First-principles data

formula	symmetry	case	functional	remark	electron affinity χ [eV]	measured
CuP2BiSe6	R-3	sheet, 2 layers	HSE06+D3	-	3.74	-
CsFS2Th	P21/m	(010) slab, 10.4 Å slab	HSEsol	-	2.14	-
KNa2P	Fm-3m	(110) surface, 7.6 Å film	LAK	-	2.79	-
Ag2Cr2S6Si	C2/m	(010) slab, 10.2 Å slab	r2SCAN	not the ground state	4.52	-
FHfS2Tl	P21/m	(010) slab, 12.7 Å slab	TM	-	4.20	-
HfO6ScTa	P42nm	(100) slab, 7.2 Å slab	HSEsol	-	3.77	-
Al4P3As	P3m1	(11-20) surface, 9.7 Å film	PBEsol	-	4.00	-
NaLiZnSe2	C2/m	(010) surface, 8.1 Å film	r2SCAN	-	2.70	-
ordered AlP0.2Sb0.8	R3m	(11-20) slab, 4.3 Å slab	LDA	-	3.72	-
Mg2Si	Pnma	(010) surface, 4.2 Å film	HSE06	-	2.94	-
AsGaO4	C2221	(110) slab, 5.0 Å slab	HSE06	-	3.96	-
Rb4IrO4	C2/m	(010) surface, 9.7 Å film	HSE06	-	2.43	-
PtS6Sn2	C2/m	two-dimensional crystal, 1L	HSE12s	-	4.64	-
CuOPTh	P4/nmm	(100) slab, 7.7 Å slab	HSE06	-	2.90	-
F8Zn2Zr	C2/m	(100) slab, 9.4 Å slab	PBEsol	-	3.43	-
S4Sb6Te5	C2/m	two-dimensional crystal, 1L	rev-vdW-DF2	-	4.85	-
InPoRb	Cmcm	(001) slab, 8.3 Å slab	HSE06	-	2.74	-
Ca2CoTeO6	P21/c	(010) surface, 5.6 Å film	HSE06	-	4.57	-
Ge2K2O7Pb2	P-3	(10-10) slab, 15.0 Å slab	HSE06	-	1.80	-
HIOSr	Pnma	(010) slab, 10.5 Å slab	HISS	-	1.47	-
BiO3Sr	R-3	(11-20) slab, 9.1 Å slab	r2SCAN+D3(BJ)-ATM	-	4.25	-
rock salt GaN	-	(110) slab, 13.4 Å slab	EV93	-	4.05	GaN (wurtzite, P63mc): electron affinity = 4.1 eV (298 K)
ordered In0.25Al0.75As0.75Sb0.25	Cm	(010) slab, 4.2 Å slab	r2SCAN+D3(BJ)	-	3.62	-
CaINSr	R-3m	(11-20) slab, 9.6 Å slab	PBEsol+D3(BJ)	-	1.81	-